Computed values

DD-RSH-CAM run on t-hafnia, Fe interstitial defect (Fe_i) (remark: a lower state may be missing; a further charge may be stable; this method missed its lab check) finished: most positive stable charge = 6 e, lowest stable charge state q = 0.00 e
r2SCAN+rVV10 run on N/Mo(110) (single adatom) (remark: this method missed its lab check on barriers) finished: lowest hopping diffusion barrier = 0.794 eV
scalar-relativistic r2SCAN run on isolated neutral Cs–Lu diatomic system, spin-polarized (unrestricted), lowest state found finished: ⟨S^2⟩ at 0.4 Å separation = 2.01, ⟨S^2⟩ at 0.45 Å separation = 1.00, ⟨S^2⟩ at 0.5 Å separation = 1.00, ⟨S^2⟩ at 0.6 Å separation = 2.00, ⟨S^2⟩ at 0.7 Å separation = 0.00, ⟨S^2⟩ at 0.8 Å separation = 0.00
LAK on r2SCAN geometries run on InGaZnO4 (amorphous), 24 In atoms, non-defective cell, melt-quench realization 5 (remark: such values missed their lab check, which had only other elements; a learned potential made the glass) finished: average magnitude of the ¹¹⁵In quadrupole coupling constant C_Q over all In atoms = 183 MHz, mean absolute value of C_Q (e²qQ/h) for ¹¹⁵In in the 12 InO5 polyhedra = 176 MHz, mean absolute value of C_Q (e²qQ/h) for ¹¹⁵In in the 11 InO6 polyhedra = 186 MHz